First-principles data

[MS-B86bl] Co4IrTi in No. 216, ε = +2.4% along [001], all other strain components zero (remark: doubtful): computed bandgap energy = 0.0 eV